[HSE06] H_i near the a-Al₂O₃/bixbyite In₂O₃(001) interface, 2.3 Å on the In₂O₃ (bixbyite) side of interface 1, bonded to 1 oxygen at charge +1 but to 2 indium at charge -1 (remark: one site in one model; a metastable level; its depth differs with its charge; this method missed its lab check): 0/-1 transition level above the VBM of bixbyite In₂O₃ = 1.57 eV, transition level below conduction band of bixbyite In2O3 (0/-1) = 1.03 eV, defect level (0/-1) above E_V of a-Al₂O₃ = 1.72 eV, trap depth below the conduction band of amorphous Al₂O₃, 0/-1 transition = 3.71 eV